Q: What does DFT-r2SCAN give for the palladium gallium fluoride PdGaF5 [Immm]?
A: The maximum sphere-projected spin moment is 1.41 μ_B.

Q: What does r²SCAN+U give for the cesium iron oxide Cs8Fe2O7 [P2_1/c]?
A: The maximum sphere-projected spin moment is 3.69 μ_B and the energy of the lowest competing magnetic order relative to the lowest altermagnetic order is -60 meV per magnetic atom.

Task: estimate the DFT-r2SCAN result for intermetallic VFe6Al5 [C2/m].
Answer: maximum sphere-projected spin moment 2.09 μ_B

Task: estimate the DFT-r2SCAN result for intermetallic Y5Mn2Bi [I4/mcm].
Answer: maximum sphere-projected spin moment 3.85 μ_B and energy of the lowest competing magnetic order relative to the lowest altermagnetic order -246 meV per magnetic atom

Task: estimate the DFT-r2SCAN result for BaCrS2 [P4/nmm].
Answer: maximum sphere-projected spin moment 3.31 μ_B

Q: What does DFT-r2SCAN give for the vanadium rhodium silicide VRhSi [Pnma]?
A: The maximum sphere-projected spin moment is 1.74 μ_B and the energy of the lowest competing magnetic order relative to the lowest altermagnetic order is -9.7 meV per magnetic atom.

Task: estimate the r²SCAN+U result for FNaNiO4S [C2/c].
Answer: maximum sphere-projected spin moment 1.72 μ_B and energy of the lowest competing magnetic order relative to the lowest altermagnetic order -1.6 meV per magnetic atom

Measurements on YbCrO3 (Pnma) find an ordered moment of 2.8 μB (orthorhombic perovskite, for Cr, neutron diffraction).
Q: What does r²SCAN+U give for YbCrO3 [Pnma]?
A: The maximum sphere-projected spin moment is 2.33 μ_B, the splitting between spin-up and spin-down bands averaged over the top 1 eV of filled states is 0.011 eV, the mean spin splitting ⟨ΔE_s⟩ of the empty bands (lowest 1 eV) is 0.005 eV and the energy of the lowest competing magnetic order relative to the lowest altermagnetic order is 0.0 meV per magnetic atom.

Task: estimate the DFT-r2SCAN result for the hafnium manganese germanide HfMn6Ge6 [P6/mmm].
Answer: maximum sphere-projected spin moment 2.42 μ_B and energy of the lowest competing magnetic order relative to the lowest altermagnetic order -217 meV per magnetic atom

Q: What does DFT-r2SCAN give for ZrV2Pd8 [C2/m]?
A: The maximum sphere-projected spin moment is 1.81 μ_B.

Task: estimate the r²SCAN+U result for FrMn2O18P6 [C2/m].
Answer: maximum sphere-projected spin moment 3.85 μ_B and energy of the lowest competing magnetic order relative to the lowest altermagnetic order -67 meV per magnetic atom

Task: estimate the r²SCAN+U result for Ba2H6MnO6 [P2_1/c].
Answer: maximum sphere-projected spin moment 4.22 μ_B, splitting between spin-up and spin-down bands averaged over the top 1 eV of filled states 0.006 eV, mean spin splitting ⟨ΔE_s⟩ of the empty bands (lowest 1 eV) 0.024 eV and energy of the lowest competing magnetic order relative to the lowest altermagnetic order 0.3 meV per magnetic atom

Q: What does DFT-r2SCAN give for the yttrium cobalt indium carbide Y2Co2In2C [C2/m]?
A: The maximum sphere-projected spin moment is 1.08 μ_B.

Q: What does DFT-r2SCAN give for the yttrium magnesium vanadium sulfide Y3Mg2VS8 [R-3m]?
A: The maximum sphere-projected spin moment is 1.79 μ_B.

Q: What does r²SCAN+rVV10 give for AgP2S6V [P2/c]?
A: The maximum sphere-projected spin moment is 1.63 μ_B.

Q: What does DFT-r2SCAN give for intermetallic Ba5In2Ga [Pbam]?
A: The maximum sphere-projected spin moment is 0.23 μ_B and the energy of the lowest competing magnetic order relative to the lowest altermagnetic order is -3.6 meV per magnetic atom.

Task: estimate the DFT-r2SCAN result for CaLa4Co2 [P-1].
Answer: maximum sphere-projected spin moment 0.50 μ_B

Q: What does DFT-r2SCAN give for intermetallic Mn2NiIr [I-4m2]?
A: The maximum sphere-projected spin moment is 3.61 μ_B.

Task: estimate the r²SCAN+U result for the lithium nickel oxide Li7Ni5O12 [C2].
Answer: maximum sphere-projected spin moment 1.66 μ_B

Q: What does DFT-r2SCAN give for intermetallic Cr3NiRh4 [I4/mmm]?
A: The maximum sphere-projected spin moment is 2.77 μ_B.

Q: What does r²SCAN+U give for FeGe(BO3)2 [P-1]?
A: The maximum sphere-projected spin moment is 3.53 μ_B.

Q: What does r²SCAN+U give for TlNiCo3O8 [C2/m]?
A: The maximum sphere-projected spin moment is 1.08 μ_B.

Task: estimate the DFT-r2SCAN result for intermetallic PuPt [Cmcm].
Answer: maximum sphere-projected spin moment 4.89 μ_B

Task: estimate the DFT-r2SCAN result for the chromium palladium telluride CrPd6Te2 [I4mm].
Answer: maximum sphere-projected spin moment 3.44 μ_B